First-principles data

Q: What does r2SCAN+rVV10 give for NaInPu2Cl8 (No. 10)?
A: The electron density of states mass is 21 m_e, the effective density of conduction states at 300 K is 2.3e+21 per cm³, the distance to the next conduction band of its spin is 0.17 eV, the hole density of states mass is 21 m_e, the effective density of valence states at 300 K is 2.4e+21 per cm³ and the distance to the next valence band of its spin is 0.01 eV.

Q: What does r2SCAN+rVV10 give for C6H8BaO10S2 (No. 2)?
A: The electron density of states mass is 10 m_e, the effective density of conduction states at 300 K is 8.2e+20 per cm³, the distance to the next conduction band is 0.29 eV, the hole mass is 13 m_e, the hole density of states mass is 9.6 m_e and the effective density of valence states at 300 K is 7.5e+20 per cm³.